With r2SCAN meta-GGA, we obtain for an In atom (bonded to 4 O; 2.84 Å from the defect) at an O vacancy holding one H (charge -1; as H on metal; the missing O was bonded to 3 In and 1 Zn; nearest metals Zn at 2.1 Å, In at 2.3 Å, In at 2.5 Å, In at 2.5 Å and In at 2.8 Å) in low-density amorphous structure of InGaZnO$_{4}$ at 5.53 grams per cubic centimetre (remark: not checked against measurements; a learned potential made the glass; it may ionize in a larger cell; metals trap two of the electrons, and in HSE06 such forms are almost never as stable as charge +1; without the cell's charged background, about 0.2 eV higher per unit of positive charge; with the core hole its sign may differ) a ΔE$_{B}$(In 1s, initial state) with respect to the pristine-film In average of 0.08 eV and an In 1s binding energy shift in the initial-state approximation, relative to the same atom without the defect of 0.10 eV.
With RPBE on r²SCAN geometries, we obtain for vacancy-mediated migration of Mg in V$_{2}$AlC (vanadium aluminum carbide) (P6$_{3}$/mmc) (on Al's site, paired with a vacancy of Al) (remark: the same calculation in r2SCAN missed its lab check; diffusion in real samples may be far faster) a Q with thermal equilibrium vacancies (relative to bulk Al) of 3.50 eV.
Calculations on the breaking of the Zn-Te bond in a cluster model of ZnTe, Zn(OH)(H$_{2}$O)$_{2}$-TeH, on reaction with HF in the aqueous phase (3 further explicit waters, etchant at 1 mol/L, a path on which the metal first binds the new group) with LC-ωPBE-D3(BJ)/SMD//B3LYP-D4 (remark: this method missed its lab check; includes the metal's uptake of water; the metal may hold too few waters) yield a Gibbs free energy of the reactant complex relative to the separated reactants at 25 °C of -34.9 kJ mol⁻¹, a relative Gibbs energy of TS1 (Zn-F formation, 25 °C, separated reactants taken as zero) of -2.0 kJ mol⁻¹, an intermediate free energy referenced to the free reactants (bond not yet broken, entering group other than water bonded to the metal, 25 °C) of -33.8 kJ mol⁻¹ and a G(product complex) − G(separated reactants) at 25 °C of 4.5 kJ mol⁻¹.
Calculations on an O vacancy near the Al$_{2}$O$_{3}$/As-terminated GaAs(001) interface (2.5 Å into the amorphous Al2O3 from interface 1, the upper As-terminated (001) face of GaAs against Al2O3, at a site bonded to 3 Al) with HSE06 hybrid DFT (remark: one site in one model; a lower structure may be missing; this method missed its lab check) yield an effective Hubbard correlation energy U of the defect at charge +1 of -0.38 eV.
Calculations on an In atom (bonded to 6 O at 2.12 to 2.32 Å) in amorphous In-Ga-O with In:Ga = 2:1 (defect-free, quenched sample 3) with r²SCAN with semicore states (remark: such values missed their lab check, which had only other elements; a learned potential made the glass) yield a ¹¹⁵In quadrupolar coupling constant C_Q of -250 MHz.
Calculations on (Y, Mo) co-doped monoclinic HfO$_{2}$ (P21/c) with 6.25% Y and 3.12% Mo on the cation sites (stress-free, one quasi-random Hf29Y2MoO64 cell) with DFT-LDA (remark: not checked against measurements) yield a theoretical VBM–CBM gap (counting any defect levels) of 1.76 eV.
Calculations on the breaking of the Mo-O bond in a cluster model of MoO$_{3}$, MoO$_{2}$(OH)-OMoO$_{2}$OH, on reaction with HF in the aqueous phase (4 further explicit waters, etchant at 1 mol/L, a path on which the metal first binds the new group) with r²SCAN-D4/SMD//B3LYP-D4 (remark: this method missed its lab check; the change with temperature is unreliable; the metal has fewer neighbors than in many solids, so may react far more easily than its film; the metal may hold too few waters; ωB97M-V's barriers on metals are below measured ones; forms with a further bridge, which can be much lower, were left out) yield a log10 of the pseudo-first-order Eyring rate constant per bond in s⁻¹ at 80 °C and 1 mol/L etchant of 6.7.
With LAK on r²SCAN geometries, we obtain for an O atom (bonded to 2 In, 1 Ga and 1 Zn at 1.90 to 2.33 Å) in amorphous In-Ga-Zn-O (In:Ga:Zn = 3:1:1) (defect-free, quenched sample 8) (remark: such values missed their lab check; a learned potential made the glass) a ¹⁷O NMR quadrupolar coupling parameter C_Q of 2.77 MHz.
With LAK + defect scattering theory, we obtain for off-center S on the Ti site in TiSi$_{2}$ (titanium disilicide) (Fddd) (with a the shortest axis and c the longest) (remark: not checked against measurements; only metastable, as the same atoms are lower as a pair) an isotropic average of the dilute-limit defect resistivity per at.% of 27.1 μΩ cm per at.%.
Calculations on the reaction H(g) + CH3* → CH4(g) (abstraction by a radical) at a surface C atom at a step's edge on otherwise H-covered 4H-SiC(0001) with bilayer steps (a neighbouring C bears H, 2.62 nm² cell) with ωB97M-V//r²SCAN+rVV10 (remark: r2SCAN+rVV10 missed its lab check on barriers) yield an energy barrier measured from the adsorbed state of 1.09 eV, an E$_{TS}$ − E(separated reactants) of 1.19 eV, an energy barrier of the reverse surface reaction, from adsorbed products of 2.59 eV and an energetic span δE, max(E$_{j}$ − E$_{i}$) with state j after state i, desorption included of 1.19 eV.
Calculations on HCOOH(ads) → COOH(ads) + H(ads) on Ru(0001) at a CH$_{2}$CHCHCH$_{2}$ precoverage of 2.0 nm⁻² (1.02 nm² cell) with r²SCAN+rVV10//rev-vdW-DF2 (remark: the same calculation in rev-vdW-DF2 missed its lab check on clean surfaces' barriers) yield an activation energy from the adsorbed reactant of 0.10 eV, an activation energy of the reverse reaction from the separately adsorbed products of 1.08 eV and a change in apparent activation energy relative to the clean surface, both measured from the gas phase of 0.09 eV.
Calculations on CH$_{3}$ on CO/Mo(110) at a precoverage of 7.1 CO/nm² (1.12 nm² cell) with r²SCAN+rVV10//rev-vdW-DF2 (remark: the same calculation in rev-vdW-DF2 missed its lab check on clean surfaces) yield an adsorption energy (negative values indicate binding) of -2.24 eV and an adsorption energy relative to that on the clean surface (positive = destabilized) of 0.41 eV.
Calculations on Sn_1 on Pt(100) with RPBE (remark: the same calculation in r2SCAN+rVV10 missed its lab check on metal adatoms) yield a ΔE$_{ads}$ from the free atom (negative = exothermic) of -5.100 eV.
Calculations on the reaction Zr(PEt3)* + PEt3(g) → Zr(PEt3)2* at the added Zr atom (originally bonded to 6 F) on β-ZrF4(100) with one added ZrF4 unit (1.54 nm² cell) with ωB97M-V//r²SCAN+rVV10 (remark: not checked against measurements; a state may be metastable; crowded by its periodic images) yield a reaction energy of ligand uptake of -1.24 eV.
With rev-vdW-DF2 with HSE06 band edges, we obtain for As at the Cd position in sphalerite-type cadmium telluride (with the pure elements as reservoirs) (remark: not checked against measurements) a formation energy with the Fermi level at midgap of 1.77 eV and a stable charge state q at midgap E$_{F}$ of 1 e.
With TASK, we obtain for interstitial O near the interface of amorphous SiO$_{2}$ on amorphous InGaZnO$_{4}$ (model 2) (4.0 Å into the amorphous InGaZnO4 from interface 2, bonded to 2 In + 1 Zn at charge +1, bonded to 2 In + 1 Zn at charge -2) (remark: one site in one model; the glass itself may hold the carrier; the defect moves or rebonds away from this site; not converged with the cell's size; the same calculation in HSE06 missed its lab check) a thermodynamic transition level ε(0/-2) relative to the valence band maximum of amorphous InGaZnO$_{4}$ of 0.78 eV.
With rev-vdW-DF2, we obtain for an ordered monolayer of the alkyne C14H26 (R-C≡CH → RCC* + ½ H2, R = dodecyl) on Rh(111) (clean surface) (4.02 molecules per nm², 1 per cell) (remark: this kind of calculation missed its lab check; such tilts were far too large) a tilt angle of the tails relative to the surface normal of 46 degrees.
Calculations on the gas-phase ion-pair formation e⁻ + TiF(NMe2) → TiF⁻ + NMe2⁺ (rearranged) + e⁻ with r²SCAN-D4//ωB97X-D3(BJ) (remark: not checked against measurements) yield a thermochemical onset at 0 K of 8.75 eV.
Calculations on the reaction AlH2(N(CH3)3)* → AlH(N(CH3)3)* + H* on Al-terminated NiAl(100) with harmonic transition-state theory on r²SCAN+rVV10//rev-vdW-DF2 (remark: the same calculation in rev-vdW-DF2 missed its lab check on barriers) yield a lg(k$_{fwd}$/s⁻¹) at 200 °C of 9.4, a lg(k$_{fwd}$/s⁻¹) at 300 °C of 10.1, a lg(k$_{fwd}$/s⁻¹) at 400 °C of 10.6 and a 300 °C reverse rate constant per site at unit coverages, log10(k/s⁻¹) of 8.0.
Calculations on interstitial hydrogen in amorphous indium antimony oxide (In:Sb = 5:1) (Fermi level at the conduction band minimum, against ½H2) with DD-PBE0 (remark: a learned potential made the glass; not checked against measurements) yield a site-to-site standard deviation of the formation energy in charge state +1 of 0.26 eV and a site-to-site standard deviation of the defect formation energy (q = -1, hydride only for q = -1) of 0.19 eV.
Calculations on an O atom (bonded to 1 Ga and 3 Zn; 2.68 Å from the defect) at an O vacancy holding two H (charge 0; as two H on metals; the missing O was bonded to 2 Ga and 2 Zn; nearest metals Zn at 1.7 Å, Ga at 2.0 Å, Ga at 2.2 Å, Zn at 2.4 Å and Zn at 3.5 Å) in amorphous Ga-Zn oxide (Ga:Zn = 2:1) with HSE06 on r²SCAN geometries (remark: such values missed their lab check; a learned potential made the glass) yield a ¹⁷O NMR quadrupolar coupling parameter C_Q of 2.01 MHz.
With HSE06-D3(BJ)//r²SCAN+rVV10, we obtain for the reaction CH3* → CH2* + H* (decomposition of an adsorbed fragment; the group's H moves to a surface C atom that is bonded to its site) at two bonded surface atoms (C-CH3 and bare C) on otherwise H-covered diamond(110) surface (1.07 nm² cell) (remark: r2SCAN+rVV10 missed its lab check on barriers) an activation energy of 1.71 eV and a reverse barrier of 1.73 eV.
Calculations on the band of the umbrella of CH3 bonded to C (mixed with the wag of CH2 bonded to C and N; 2 modes per cell) at the reacting site before the step O-H* + (O)2Hf(NEtMe)2* → (O)3Hf(NEtMe)* + HNEtMe (earlier: Hf(NEtMe)4 binds at O-H and loses NEtMe as HNEtMe, then the grafted group loses NEtMe as HNEtMe to another O-H) on amorphous SiO$_{2}$ with 4.1 OH/nm² (1.5 nm² cell) with r²SCAN+rVV10 (remark: one small patch, and a learned potential made the glass) yield a contribution of the assigned motion to the band of 74 %.
With DD-r²SCAN, we obtain for the W interstitial in monoclinic hafnium oxide (net spin 1 μB at charge +5 and 0 μB at charge +4) (remark: the spin is unsure; an unsure charge correction; the host also self-traps holes; such values missed their lab check) an emission FWHM at 0 K for hole capture in charge state +4 of 0.49 eV.